{"formula": "zincblende AlAs", "case": "Cr at an interstitial site", "xc": "DD-RSH-CAM", "closest chromium–arsenic distance, charge state +2 [Å]": 2.49, "closest chromium–arsenic distance, charge state +1 [Å]": 2.55}
{"formula": "cubic InAs", "sg": "F-43m, no. 216", "case": "Cr at an interstitial site", "xc": "DFT-HSE06", "remark": "this charge state isn't settled", "closest chromium–arsenic distance, charge state +1 [Å]": 2.65}
{"formula": "ordered In0.75Al0.25As", "sg": "P-43m, no. 215", "case": "Cr-on-In substitution, an ordered alloy", "xc": "DFT-HSE06", "closest chromium–arsenic distance, charge state +1 [Å]": 2.45, "chromium displacement from the lattice site in the +1 charge state [Å]": 0.01, "closest chromium–arsenic distance, charge state 0 [Å]": 2.48, "chromium displacement from the lattice site in the 0 charge state [Å]": 0.09, "closest chromium–arsenic distance, charge state -1 [Å]": 2.53, "chromium displacement from the lattice site in the -1 charge state [Å]": 0.01}
{"formula": "CuAu-I Ga0.5Al0.5As", "case": "Cr-on-Al substitution, an ordered alloy", "xc": "DFT-r2SCAN", "closest chromium–arsenic distance, charge state -2 [Å]": 2.48, "chromium displacement from the lattice site in the -2 charge state [Å]": 0.01}